YTh3 (C2/m) / DFT-r2SCAN / bulk modulus: 50 GPa
Zr2TcIn (Fm-3m) / r²SCAN+rVV10 / bulk modulus: 146 GPa
Ba8Nb7O24 (P-3m1) / DFT-r2SCAN / bulk modulus: 141 GPa
ZnCrP2O7 (P-1) / r²SCAN+U / bulk modulus: 122 GPa